r2SCAN meta-GGA gives Au on Ti's site at the I2 stacking fault on (0001) in Ti (P63/mmc) (remark: this method probably overstates the magnetism) a m_Au at the fault-plane nearest site of 0.00 Bohr magnetons.